Computed values

[r²SCAN] MgCuGa2(170) surface (Cmcm): specific surface energy = 1.00 J/m²
[r²SCAN] Cd3Sn(331) surface (Pm-3m): specific surface energy = 0.39 J/m²
[r²SCAN] Ti3B16O6N16(0001) surface (P-3): specific surface energy = 0.06 J/m²
[r²SCAN+rVV10] Cd3Al2Sn3As8(111) surface (P-42m) (remark: may be polar): specific surface energy = 0.78 J/m²
[r²SCAN] Zr2WRe3(01-15) surface (R-3): specific surface energy = 3.10 J/m²
[r²SCAN] WNiPt(010) surface (Ama2), NM calculation: specific surface energy = 2.42 J/m²
[r²SCAN] magnesium pyrovanadate(31-1) surface (C2/m): specific surface energy = 0.72 J/m²
[r²SCAN] Zn2Mo3O8(10-13) surface (P6_3mc) (remark: may be polar): specific surface energy = 1.31 J/m²
[DFT-LDA] zirconium nitride(10-11) surface (P6_3/mmc): specific surface energy = 2.60 J/m²
[r²SCAN] Sr29La2O32(001) surface (C2/m): specific surface energy = 0.61 J/m²
[r²SCAN] Mo3Si4 (I4/mmm), (110) surface: specific surface energy = 2.18 J/m²
[r²SCAN+rVV10] Ca2Sc2O5(131) surface (Cmcm): specific surface energy = 1.35 J/m²
[r²SCAN] Zn8Be8Ge16PN31(1-11) surface (P1) (remark: perhaps lowered by a distortion): specific surface energy = 2.07 J/m²
[r²SCAN] Bi2W2O9(100) surface (Cmc2_1) (remark: may be polar): specific surface energy = 2.06 J/m²
[r²SCAN] PbSm2ZrO7 (P2/c), (101) surface (remark: may be polar): specific surface energy = 1.16 J/m²
[r²SCAN+rVV10] Pt9As8(211) surface (Fm-3m): specific surface energy = 1.19 J/m²